We ran r2SCAN meta-GGA on an O atom (bonded to 1 In and 2 Ga; 2.46 Å from the defect) at an O vacancy holding one H (charge -1; as H on metal; the missing O was bonded to 1 In, 1 Ga and 1 Zn; nearest metals In at 1.9 Å, Ga at 2.1 Å, Zn at 2.1 Å, Ga at 2.8 Å and Ga at 3.2 Å) in amorphous InGaZnO4 (remark: such values missed their lab check; a learned potential made the glass; it may ionize in a larger cell; metals trap two of the electrons, and in HSE06 such forms are almost never as stable as charge +1) and found that its C_Q (e²qQ/h) of ¹⁷O is 6.69 MHz and its EFG tensor asymmetry is 0.29.